Q: What does r²SCAN+rVV10 give for NpBr4 in C2/m?
A: The Np magnetic moment is 2.93 μ_B.